HSE06 run on PdPt (C2/m) finished: density of states N(E) averaged over approximately EF ± 0.2 eV = 1.256 states/eV per atom, mean Fermi speed = 3.792 10⁵ m/s
PBEsol+D3(BJ) run on epsilon-Cu₃Sn (Pmmn), -3.6% biaxial strain in the (010) plane, other dimensions held finished: density of states N(E) averaged over approximately EF ± 0.2 eV = 0.244 states/eV per atom
SCAN run on ZrRh₂Ag (P4/mmm) finished: density of states N(E) averaged over approximately EF ± 0.2 eV = 0.882 states/eV per atom, mean Fermi speed = 3.038 10⁵ m/s
r2SCAN+SOC run on Nb₂W₃Al (R3̄m) finished: density of states N(E) averaged over approximately EF ± 0.2 eV = 0.516 states/eV per atom
HSE06 run on Ta₃CN₂ (Amm2) finished: density of states N(E) averaged over approximately EF ± 0.2 eV = 0.167 states/eV per atom
WC run on Ag₂InSnSb₂ (R3m) finished: density of states N(E) averaged over approximately EF ± 0.2 eV = 0.411 states/eV per atom
HSE06 run on SrZnInGa₂ (Imm2) finished: density of states N(E) averaged over approximately EF ± 0.2 eV = 0.229 states/eV per atom
OFR2 run on Zr4AuGe (I422) finished: density of states N(E) averaged over approximately EF ± 0.2 eV = 1.151 states/eV per atom
HSE06 run on HfCu₃S₄ (I4̄2m), on the lattice of TiCu3S4 finished: density of states N(E) averaged over approximately EF ± 0.2 eV = 0.939 states/eV per atom
LAK run on Ga₂PN (P4/mmm), -1.2% biaxial strain in the (001) plane finished: density of states N(E) averaged over approximately EF ± 0.2 eV = 0.360 states/eV per atom, mean Fermi speed = 5.264 10⁵ m/s, ΔE vs. the undeformed cell = 3.498 meV/atom, average in-plane stress (tensile positive) = -3.675 GPa
mBEEF run on YScCTe (P6₃mc), on the lattice of YScCSe finished: density of states N(E) averaged over approximately EF ± 0.2 eV = 0.118 states/eV per atom
r2SCAN+D3(BJ) run on Sc2CH2 (P-3m1) finished: density of states N(E) averaged over approximately EF ± 0.2 eV = 0.114 states/eV per atom
optB88-vdW run on rock salt InN (Fm3̄m), -1.5% uniaxial strain along [110] finished: density of states N(E) averaged over approximately EF ± 0.2 eV = 0.119 states/eV per atom, ΔE vs. the undeformed cell = 2.527 meV/atom, stress along the uniaxial loading direction (positive for tension) = -3.919 GPa
r2SCAN run on Lu₂AlSi₂ (Immm), on the lattice of Hf2AlSi2 finished: density of states N(E) averaged over approximately EF ± 0.2 eV = 0.396 states/eV per atom, ħω_p (directional average) = 4.799 eV, ρ × λ (directional average) = 13.80 10⁻¹⁶ Ω m²
r2SCAN run on BaAuZn2Si (I4mm) finished: density of states N(E) averaged over approximately EF ± 0.2 eV = 0.346 states/eV per atom
r2SCAN+SOC run on Ta₃Ru₄Cu (Pmmm), +3% uniaxial strain along [001] finished: density of states N(E) averaged over approximately EF ± 0.2 eV = 0.304 states/eV per atom, ΔE vs. the undeformed cell = 10.53 meV/atom, stress along the uniaxial loading direction (positive for tension) = 7.554 GPa